{"formula": "polar Pca2₁ phase of ZrO2 with 3.12 cat.% Ca and compensating vacancies on 1.56% of O sites", "case": "epitaxially strained to the (001) plane of the polar phase at -2% biaxial strain, in its own lowest-energy orientation, single Zr31CaO63 SQS", "xc": "HSE06 on r2SCAN+rVV10 geometries", "remark": "not checked against measurements", "calculated VBM–CBM gap (counting any defect levels) [eV]": 5.07}
{"formula": "HfO2 (Pca2₁) doped with Ti at 6.25% of the cation sublattice", "case": "epitaxially strained to the (001) plane of the polar phase at -2% biaxial strain, in its own lowest-energy orientation, single Hf30Ti2O64 SQS", "xc": "HSE06 on r2SCAN+rVV10 geometries", "remark": "not checked against measurements", "calculated VBM–CBM gap (counting any defect levels) [eV]": 4.69}
{"formula": "polar orthorhombic (Pca21) ZrO2 with Ce on 6.25% of the cation sites", "case": "(111) film at +3% biaxial strain, one quasi-random Zr30Ce2O64 cell, uniform polarization reversal through the tetragonal structure", "xc": "HSE06 on r2SCAN+rVV10 geometries", "remark": "the tetragonal structure is distorted", "calculated VBM–CBM gap (at the transition state) [eV]": 3.98}
{"formula": "bilayer van der Waals heterostructure of HfS2 on GaS in the antiparallel AbbA CbA configuration", "case": "sites labeled bottom to top, uppercase for anions and lowercase for cations, strained to the same lattice parameter", "xc": "HSE06 on r2SCAN+rVV10 geometries", "remark": "not checked against measurements", "calculated VBM–CBM gap [eV]": 1.66}